compound, symmetry, case, theory, remark, result
GaN(10-10) surface with one NH2 on every surface Ga atom and one H on every surface N atom, -, "etch step *Ga + *NH + HF(g) + NH3(g) → *Ga-F + *NH-H + NH3(g) (HF splitting its H-F bond over Ga and NH, with NH3 as the proton's relay), 0.99 nm² supercell", HSE06-D3(BJ)//r2SCAN+rVV10, not checked against measurements; a barrierless path may exist; a higher saddle may lie on the way; other bonds change too; the saddle covers only a later part of the step, "activation barrier (from an intermediate) 0.62 eV; transition-state energy (relative to the separated reactants) -0.58 eV; overall barrier (largest rise from any state to a later one, desorption included) 1.39 eV"
diffusion of the pair of substitutional B and a vacancy on Si sites along the Σ3 (111)[1-10] symmetric tilt grain boundary in fluorite NiSi2, -, -, RPBE, not checked against measurements, "migration barrier (along [1-10]) 1.34 eV; migration barrier (along [11-2]) 1.34 eV; migration barrier in the easiest direction minus the bulk's 0.00 eV; migration barrier in the easiest direction minus the bulk's, plus the segregation energy 0.45 eV"
wurtzite GaN with Mg on 16.7% of the cation sites and Zr on 16.7% of the cation sites, -, "(0001) film at 0% biaxial strain, one quasi-random Ga32Mg8Zr8N48 cell, lowest unconstrained path found for polarization reversal in 48 formula units", DFT-PBEsol, not checked against measurements, switching barrier 85.3 meV per formula unit
monoclinic HfO2, P21/c, "Si on Hf's site next to interstitial H, net spin 0 μB at charge +1 and 1 μB at charge 0", DFT-HSE06, one charge is never the lowest (negative U); the host also self-traps holes; such energies were too low in their lab check, vertical emission energy if radiative (hole capture at charge 0) 1.60 eV